DFT results

| compound | symmetry | functional | reflectance (450 nm) [%] | reflectance (550 nm) [%] | reflectance (633 nm) [%] | reflectance (650 nm) [%] |
|---|---|---|---|---|---|---|
| Ti6In2H | #225 | r²SCAN | 48 | 55 | 55 | 56 |
| Ti4CoCu | P4/mmm | r²SCAN | 53 | 61 | 59 | 58 |
| Sr3Pd2In9 | Immm | r²SCAN | 58 | 58 | 61 | 62 |
| Sc4Rh2Cu | R-3m | r²SCAN | 36 | 43 | 55 | 57 |